{"compound": "monoclinic Na3La2NpTe6", "space_group": "C2/m", "method": "r2SCAN+rVV10", "effective hole mass along a direction 13° from the a axis [m0]": 1.5, "hole mass 13° off the ab-plane normal [m0]": 4.5, "hole mass along the b-axis [m0]": 27}